Calculated properties

With harmonic transition-state theory on optB88-vdW//rev-vdW-DF2, we obtain for the reaction Mo((CH3)3CNH)(NH3)* → Mo((CH3)3CN)(NH3)* + H* on Mo/N-terminated β-Mo2N(001) (remark: the same calculation in rev-vdW-DF2 missed its lab check on barriers; the program warned about an electronic state; the barrier may be too low, as DFT didn't follow the whole path) a log10(k_1/s⁻¹), forward step, T = 200 °C of 3.0, a log10(k_1/s⁻¹), forward step, T = 300 °C of 4.8, a log10(k_1/s⁻¹), forward step, T = 400 °C of 6.1 and a log10 of the reverse reaction rate per site in s⁻¹ at unit coverages and 300 °C of 1.8.